Calculated properties

PBE predicts that PbSrTi₂O₆ in P4/mmm (at 20 GPa) has a calculated band gap Eg of 1.4 eV. Experiment gives Pb0.5Sr0.5TiO3 (alloy) an optical gap of 3.55 eV (film).